compound; symmetry; functional; cell volume per atom [Å^3/atom]
Cr2InAs3; P3m1; r2SCAN+rVV10; 20